First-principles data

Within r2SCAN+rVV10, 6-atom Cu cluster on H-covered Si(100)-(2×1), each dimer atom bearing one H (remark: this method missed its lab check; reactions weren't searched for, so a lower one may exist) is found to have an energy of the configuration with broken surface bonds relative to the lowest-energy intact one of -1.00 eV.
rhodium cluster (n = 2) on a monolayer MoS2 support was studied in r2SCAN+rVV10 (remark: this method missed its lab check; reactions weren't searched for, so a lower one may exist), where its energy of the configuration with broken surface bonds relative to the lowest-energy intact one equals -0.04 eV.
Mo_4 cluster adsorbed on Al(111) was studied in r2SCAN+rVV10 (remark: this method missed its lab check; reactions weren't searched for, so a lower one may exist), where its energy of the configuration with broken surface bonds relative to the lowest-energy intact one equals -3.39 eV.
Within r2SCAN+rVV10, Pd_3 on the (101) face of α-cristobalite SiO2, single silanol number 4.9 OH/nm² (remark: this method missed its lab check; reactions weren't searched for, so a lower one may exist) is found to have an energy of the configuration with broken surface bonds relative to the lowest-energy intact one of -0.51 eV.
molybdenum cluster (n = 4) on a monolayer MoSe2 support was studied in r2SCAN+rVV10 (remark: this method missed its lab check; reactions weren't searched for, so a lower one may exist), where its energy of the configuration with broken surface bonds relative to the lowest-energy intact one equals -3.49 eV.
Within r2SCAN+rVV10, a cluster of 5 tungsten atoms on an octahedrally coordinated (1T) PtSe2 monolayer (remark: this method missed its lab check; reactions weren't searched for, so a lower one may exist) is found to have an energy of the configuration with broken surface bonds relative to the lowest-energy intact one of -9.44 eV.
a 2-atom Rh cluster on bare wurtzite ZnO(10-10) was studied in r2SCAN+rVV10 (remark: this method missed its lab check; reactions weren't searched for, so a lower one may exist), where its energy of the configuration with broken surface bonds relative to the lowest-energy intact one equals -0.21 eV.
Within r2SCAN+rVV10, Pt_3/NH-TiN(111) (full NH layer on the next N sites) (remark: an idealized termination; this method missed its lab check; reactions weren't searched for, so a lower one may exist) is found to have an energy of the configuration with broken surface bonds relative to the lowest-energy intact one of -1.65 eV.
Within r2SCAN+rVV10, supported W_5 on the bare CoSi2(111) surface terminated by the Si-Co-Si trilayer (remark: this method missed its lab check; reactions weren't searched for, so a lower one may exist) is found to have an energy of the configuration with broken surface bonds relative to the lowest-energy intact one of -0.19 eV.
Within r2SCAN+rVV10, a 2-atom W cluster on monolayer WS2 (remark: this method missed its lab check; reactions weren't searched for, so a lower one may exist) is found to have an energy of the configuration with broken surface bonds relative to the lowest-energy intact one of -4.24 eV.
a 5-atom Al cluster on Ru(0001), with a full layer of H in fcc hollows was studied in r2SCAN+rVV10 (remark: this method missed its lab check; reactions weren't searched for, so a lower one may exist), where its energy of the configuration with broken surface bonds relative to the lowest-energy intact one equals -0.51 eV.
Within GGA-PBEsol, a 3-atom tungsten cluster adsorbed on θ-TaN(0001) whose next N sites are all filled by NH (remark: an idealized termination; the same calculation in r2SCAN+rVV10 missed its lab check; reactions weren't searched for, so a lower one may exist) is found to have an energy of the configuration with broken surface bonds relative to the lowest-energy intact one of -1.46 eV.